DFT results

GaAs, H-Se pair (H_i–Se_As), charge 0, atom: As with 4 Ga at 2.42 to 2.46 Å, 3.0 Å from the defect | DFT-r2SCAN | QTAIM atomic charge of As in the ground state: -0.67 e | defect-induced change in the Bader charge on arsenic: 0.00 e
CuAu-I ordered In0.5Ga0.5As (space group #115), vacancy-Te pair (VAs–TeAs), In and Ga in alternate (001) planes (the real alloy is mostly random), charge +2 | DFT-r2SCAN | Bader effective charge of an individual As atom at a distance of 6.1 Å from the defect center: -0.68 e